Crystal & Space group & System & Theory & Remark & Result & lab value \\
\hline
ordered MnS0.5Te0.5 & P3m1, No. 156 & - & MACE-MPA-0 (machine-learned potential) & - & lowest q = 0 optical phonon frequency ν_opt (minus sign if imaginary) 101.1 cm^-1 & - \\
ordered Cd0.5Zn0.5O & P3m1, No. 156 & - & MACE-MPA-0+D3(BJ) (machine-learned potential) & - & lowest q = 0 optical phonon frequency ν_opt (minus sign if imaginary) 62.41 cm^-1 & - \\
BaHf2O6Pb & Pmm2, No. 25 & - & MACE-MPA-0 (machine-learned potential) & - & lowest q = 0 optical phonon frequency ν_opt (minus sign if imaginary) 28.86 cm^-1 & - \\
Hg2MgS2Se & P3m1, No. 156 & - & SevenNet-0 (machine-learned potential) & - & lowest q = 0 optical phonon frequency ν_opt (minus sign if imaginary) 20.18 cm^-1 & - \\
AlCu2Mo & F-43m, No. 216 & - & EAM (force field) & - & lowest q = 0 optical phonon frequency ν_opt (minus sign if imaginary) 173.1 cm^-1 & - \\
ordered Sn0.5Ge0.5Si2N4 & Pm, No. 6 & - & SevenNet-l3i5+D3(BJ) (machine-learned potential) & - & lowest q = 0 optical phonon frequency ν_opt (minus sign if imaginary) 82.84 cm^-1 & - \\
orthorhombic BaO3Ti & - & +3% strain along [010], no Poisson relaxation & rigid-ion Morse (force field) & doubtful & lowest q = 0 optical phonon frequency ν_opt (minus sign if imaginary) 173.9 cm^-1 & - \\
MgS & P3m1, No. 156 & ε_biax = -1% in the (0001) plane & PBE & - & lowest q = 0 optical phonon frequency ν_opt (minus sign if imaginary) 34.51 cm^-1; mean high-frequency relative permittivity 4.043; orientationally averaged refractive index in the long-wavelength limit 2.011; refractive index difference ne − no 0.009 & unstrained MgS (B1, Fm-3m): refractive index = 2.271 (at 589 nm); unstrained MgS (rock-salt, Fm-3m): electronic permittivity = 5.11 \\
ordered Sc0.8Ga0.2N & R-3m, No. 166 & - & MACE-MPA-0 (machine-learned potential) & - & lowest q = 0 optical phonon frequency ν_opt (minus sign if imaginary) 91.47 cm^-1 & - \\
AlAs2In2Sb & Imm2, No. 44 & - & PET-MAD-S 1.6 (machine-learned potential) & - & lowest q = 0 optical phonon frequency ν_opt (minus sign if imaginary) 47.89 cm^-1 & - \\
Cl4CuNa3 & P-43m, No. 215 & - & MACE-MPA-0 (machine-learned potential) & - & lowest q = 0 optical phonon frequency ν_opt (minus sign if imaginary) 60.55 cm^-1 & - \\
MoN5NbTi3 & I4mm, No. 107 & - & PET-OMat-S (machine-learned potential) & - & lowest q = 0 optical phonon frequency ν_opt (minus sign if imaginary) -36.39 cm^-1 & - \\